compound & system & method & remark & ground-state IAO charge of O [e] \\
\hline
SiO2-covered Si(001) & O atom (bonded to 1 O at 1.44 Å and 1 Si at 1.65 Å with an angle of 100°; bonded to the added O; 3.9 Å into the amorphous SiO2 from the interface) at an O dangling bond (backed by one Si) with added OH (charge 0; 3.0 Å into the amorphous SiO2 from the interface) in a stack & HSE06 & one small model of the interface & -0.50 \\
(100)-oriented orthorhombic Hf0.5Zr0.5O2 on amorphous SiO2 & O atom (bonded to 1 Si at 1.65 Å, 1 Zr at 2.07 Å and 1 Hf at 2.47 Å; 3.6 Å from the defect's centre; at the interface) at an O vacancy with added 2 H (charge +2; 0.7 Å into the amorphous SiO2 from the interface) in a stack & HSE06 & one small model of the interface; the alloy is an ordered stand-in; includes a wider rearrangement of the stack & -0.87 \\
Al2O3-covered Si(001) & O atom (bonded to 3 Al at 1.76 to 1.84 Å; 4.5 Å from the defect's centre; 2.4 Å into the amorphous Al2O3 from the interface) at an O vacancy (charge +2; 4.3 Å into the amorphous Al2O3 from the interface) in a stack & HSE06 & one small model of the interface; includes a wider rearrangement of the stack; an unsure alignment & -0.91 \\
SiO2/4H-SiC stack with (0001) and (000-1) interfaces (model 3) & O atom (bonded to 2 Si at 1.64 to 1.66 Å with an angle of 135°; 2.6 Å from the defect's centre; 1.7 Å into the amorphous SiO2 from the interface at the C face (000-1) of 4H-SiC) at an O vacancy (charge 0; 1.7 Å into the amorphous SiO2 from the interface at the C face (000-1) of 4H-SiC) in a stack & HSE06 & one small model of the interface & -0.89 \\
amorphous HfO2/amorphous SiO2 heterostructure & O atom (bonded to 3 Hf at 1.99 to 2.14 Å; 2.2 Å from the defect's centre; 5.0 Å into the amorphous HfO2 from the other interface) at interstitial H (charge -1; 5.2 Å into the amorphous HfO2 from the interface) in a stack & HSE06 & one small model of the interface; includes a wider rearrangement of the stack & -0.75 \\
(001) silicon with HfO2 over an interlayer of SiO2 & O atom (bonded to 1 Si at 1.60 Å and 2 Hf at 2.17 to 2.39 Å; 3.5 Å from the defect's centre; 0.6 Å into the amorphous HfO2 from the SiO2/HfO2 interface nearest the channel's upper face) at an O vacancy (charge +2; 3.5 Å into the amorphous HfO2 from the SiO2/HfO2 interface nearest the channel's upper face) in a stack & HSE06 & one small model of the interface; atoms move off their sites; the defect has rebonded away from its first site & -0.87 \\
amorphous SiO2/amorphous InGaZnO4 heterostructure & O atom (bonded to 1 H at 0.99 Å, 1 Si at 1.69 Å and 1 Zn at 2.05 Å; bonded to the added H; 0.2 Å into the amorphous InGaZnO4 from the interface) at an O vacancy with added H and F (charge +2; 0.3 Å into the amorphous InGaZnO4 from the interface) in a stack & HSE06 & one small model of the interface; includes a wider rearrangement of the stack & -0.88 \\